DFT results

We ran PBEsol on a single Ir atom adsorbed at the B step edge (triangular microfacet) of Hf(0001) (remark: the adatom is metastable, as it's lower once it enters or rearranges the surface) and found that its distance to the nearest Hf atom (at the step's foot) is 2.47 Å and its magnitude of its Hirshfeld spin moment (at the step's foot) is 0.00 μB.